First-principles data

Compound & Space group & System & Functional & Remark & Result \\
\hline
RuMoNb$_6$(100) & I4/mmm & t$_{film}$ = 11.3 Å & DFT (r2SCAN) & - & mean distance to the nearest neighbour 2.727 Å; distance between the film's outermost nuclei 9.170 Å; shortest distance between two atoms 2.601 Å \\
FeSc$_2$C$_2$(010) & C2/m & t$_{film}$ = 9.2 Å & DFT (r2SCAN) & - & mean distance to the nearest neighbour 2.019 Å; distance between the film's outermost nuclei 7.062 Å; shortest distance between two atoms 1.864 Å \\
Cu$_3$Ag(110) & P4/mmm & t$_{film}$ = 5.7 Å & DFT (r2SCAN) & - & mean distance to the nearest neighbour 2.504 Å; distance between the film's outermost nuclei 4.062 Å; shortest distance between two atoms 2.395 Å \\
ZnSeF & C2 & (100) surface, 17.0 Å film & hybrid DFT (HSE06) & - & mean distance to the nearest neighbour 2.066 Å; distance between the film's outermost nuclei 14.55 Å; shortest distance between two atoms 1.868 Å \\
ZrF$_4$ & Ccce & 2D form, layer number N = 1 & HSE06+D3 & - & mean distance to the nearest neighbour 2.118 Å; height between the outermost atoms 2.185 Å; lattice constant a 4.979 Å \\
Ru$_2$Ta(001) & I4$_1$/amd & t$_{film}$ = 18.0 Å & DFT (r2SCAN) & - & mean distance to the nearest neighbour 2.674 Å; distance between the film's outermost nuclei 16.09 Å; shortest distance between two atoms 2.620 Å \\
Al$_5$CuCo$_4$(110) & P4/mmm & t$_{film}$ = 8.0 Å & DFT (r2SCAN) & - & mean distance to the nearest neighbour 2.419 Å; distance between the film's outermost nuclei 6.160 Å; shortest distance between two atoms 2.360 Å \\
Zr$_6$C$_3$N$_2$(110) & C2/m & t$_{film}$ = 14.1 Å & DFT (r2SCAN) & - & mean distance to the nearest neighbour 2.199 Å; distance between the film's outermost nuclei 13.13 Å; shortest distance between two atoms 2.065 Å \\
Ti$_3$Ge(010) & Cmcm & t$_{film}$ = 9.1 Å & DFT (r2SCAN) & - & mean distance to the nearest neighbour 2.636 Å; distance between the film's outermost nuclei 7.760 Å; shortest distance between two atoms 2.583 Å \\
Sn$_6$Mg$_5$Ca(010) & C2/m & t$_{film}$ = 14.3 Å & DFT (r2SCAN) & - & mean distance to the nearest neighbour 3.101 Å; distance between the film's outermost nuclei 12.09 Å; shortest distance between two atoms 3.051 Å \\
TiTa2Nb6 & C2/m & (001) surface, 5.0 Å film & DFT (r2SCAN) & - & mean distance to the nearest neighbour 2.589 Å; distance between the film's outermost nuclei 3.881 Å; shortest distance between two atoms 2.536 Å \\
MnTiBa$_2$Se$_6$(10$\bar{1}$0) & P$\bar{3}$m1 & t$_{film}$ = 6.0 Å & DFT (PBEsol) & not the ground state & mean distance to the nearest neighbour 2.615 Å; distance between the film's outermost nuclei 3.983 Å; shortest distance between two atoms 2.436 Å \\
Sn$_4$Pt$_2$Mn(10$\bar{1}$1) & R$\bar{3}$m & t$_{film}$ = 11.1 Å & DFT (r2SCAN) & - & mean distance to the nearest neighbour 2.691 Å; distance between the film's outermost nuclei 9.850 Å; shortest distance between two atoms 2.637 Å \\
SnAg$_2$Se$_3$(010) & Imm2 & t$_{film}$ = 6.3 Å & DFT (r2SCAN) & - & mean distance to the nearest neighbour 2.544 Å; distance between the film's outermost nuclei 4.428 Å; shortest distance between two atoms 2.498 Å \\
Pd5Zn & P-62m & (10-10) surface, 8.2 Å film & DFT (r2SCAN) & - & mean distance to the nearest neighbour 2.649 Å; distance between the film's outermost nuclei 6.781 Å; shortest distance between two atoms 2.617 Å \\
CuAu$_3$(110) & Pmmm & t$_{film}$ = 8.1 Å & DFT (r2SCAN) & - & mean distance to the nearest neighbour 2.695 Å; distance between the film's outermost nuclei 6.126 Å; shortest distance between two atoms 2.618 Å \\
HfTi3Cu2 & P4mm & (110) surface, 6.3 Å film & DFT (r2SCAN) & - & mean distance to the nearest neighbour 2.598 Å; distance between the film's outermost nuclei 4.384 Å; shortest distance between two atoms 2.536 Å \\
Fe$_2$TiSi(110) & Fm$\bar{3}$m & t$_{film}$ = 8.0 Å & DFT (r2SCAN) & - & mean distance to the nearest neighbour 2.395 Å; distance between the film's outermost nuclei 6.151 Å; shortest distance between two atoms 2.348 Å \\
Nb3W2Mo & P4mm & (110) surface, 4.5 Å film & DFT (r2SCAN) & - & mean distance to the nearest neighbour 2.589 Å; distance between the film's outermost nuclei 2.262 Å; shortest distance between two atoms 2.517 Å \\
MnCoS$_3$(100) & P2$_1$/m & t$_{film}$ = 11.3 Å & DFT (PBEsol) & - & mean distance to the nearest neighbour 2.208 Å; distance between the film's outermost nuclei 10.74 Å; shortest distance between two atoms 2.151 Å \\
FeSi & - & (110)-oriented slab, thickness ~14 Å, Mn replacing the outermost Fe atoms & DFT (PBEsol) & - & mean distance to the nearest neighbour 2.349 Å; height between the outermost atoms 11.82 Å; distance from a replaced site to the nearest atom of the rest of the film 2.358 Å \\
ZnLiNaTe$_2$(11$\bar{2}$0) & P3m1 & t$_{film}$ = 8.8 Å & hybrid DFT (HSE06) & - & mean distance to the nearest neighbour 2.727 Å; distance between the film's outermost nuclei 7.266 Å; shortest distance between two atoms 2.553 Å \\
ZrIrPtZn & I-4m2 & (100) surface, 10.2 Å film & DFT (r2SCAN) & - & mean distance to the nearest neighbour 2.711 Å; distance between the film's outermost nuclei 8.762 Å; shortest distance between two atoms 2.641 Å \\
Mo3Re2S10 & Cm & sheet, 1 layer & r2SCAN+D3(BJ) & - & mean distance to the nearest neighbour 2.382 Å; height between the outermost atoms 3.213 Å; lattice constant a 3.148 Å; lattice constant b 27.79 Å \\
Zn$_2$Cu$_2$Au$_2$Pd & - & (001)-oriented slab, film thickness ~12 Å, plane indexed on the ordered lattice, Cd replacing the outermost Au atoms & DFT (PBEsol) & - & mean distance to the nearest neighbour 2.629 Å; height between the outermost atoms 11.73 Å; distance from a replaced site to the nearest atom of the rest of the film 2.757 Å \\
HfSc$_4$N$_5$(010) & Immm & t$_{film}$ = 4.5 Å & DFT (r2SCAN) & - & mean distance to the nearest neighbour 2.133 Å; distance between the film's outermost nuclei 2.249 Å; shortest distance between two atoms 2.038 Å \\
NiCoAs(010) & Pnma & t$_{film}$ = 7.0 Å & DFT (r2SCAN) & - & mean distance to the nearest neighbour 2.277 Å; distance between the film's outermost nuclei 5.504 Å; shortest distance between two atoms 2.231 Å \\
FeAlO4 & I41md & (100) surface, 9.3 Å film & DFT (PBEsol) & not the ground state & mean distance to the nearest neighbour 1.796 Å; distance between the film's outermost nuclei 8.634 Å; shortest distance between two atoms 1.695 Å \\
Au$_6$Pd$_3$Mn$_2$(100) & C2/m & t$_{film}$ = 8.6 Å & DFT (PBEsol) & - & mean distance to the nearest neighbour 2.740 Å; distance between the film's outermost nuclei 8.106 Å; shortest distance between two atoms 2.689 Å \\
YB2C & Pbam & (010) surface, 13.6 Å film & DFT (r2SCAN) & - & mean distance to the nearest neighbour 1.811 Å; distance between the film's outermost nuclei 13.09 Å; shortest distance between two atoms 1.485 Å \\
MoW$_2$N$_3$(11$\bar{2}$0) & P$\bar{6}$m2 & t$_{film}$ = 5.7 Å & DFT (PBEsol) & - & mean distance to the nearest neighbour 2.078 Å; distance between the film's outermost nuclei 4.116 Å; shortest distance between two atoms 2.041 Å \\
ordered Rb$_{0.5}$K$_{2.5}$As(11$\bar{2}$0) & P3m1 & t$_{film}$ = 14.4 Å & DFT (r2SCAN) & - & mean distance to the nearest neighbour 3.365 Å; distance between the film's outermost nuclei 14.44 Å; shortest distance between two atoms 3.230 Å \\